Simulation summary

molybdenum disilicide, (100)-oriented film, about 8 Å thick, with W for the outermost Mo by PBEsol -> mean NN distance 2.551 Å, separation of the outermost nuclei along the surface normal 6.287 Å, dNN between a substituted site and the rest of the film 2.521 Å